{"compound": "one adsorbed Na atom on an Pt(111) substrate", "method": "r2SCAN+rVV10", "remark": "the program warned about an electronic state", "shortest interatomic distance to Pt at the equilibrium adsorption site (lowest in energy) [angstrom]": 2.92, "adatom z coordinate at its ground-state site, with the clean surface's topmost atom at z = 0 [angstrom]": 2.44, "QTAIM (Bader) charge at the minimum-energy site [e]": 0.88, "size of the adatom's Hirshfeld spin moment at its lowest-energy binding site [Bohr magnetons]": 0.00, "energy in the hcp hollow less that in the fcc hollow [eV]": -0.007}